First-principles data

Measurements on unstrained CdF2 (Fm-3m) find a band gap of 8.0 eV (approximate value). At the PBEsol level, fluorite cadmium fluoride in #225 (-2.4% (001) biaxial strain) shows a calculated band gap of 2.98 eV.